With r²SCAN, we obtain for zinc-blende stannous sulfide (remark: doubtful: it includes the strain energy of another functional's geometry) a relative energy E_rel (reference: Cmcm structure) of 356.6 meV/atom.
With PET-MAD-S 1.6 (machine-learned potential), we obtain for ordered Cd0.5Hg0.5S (space group P3m1, #156) (-1% strain applied along the [0001] axis) (remark: without LO-TO splitting) a highest-frequency Γ mode without LO–TO splitting of 288 cm-1.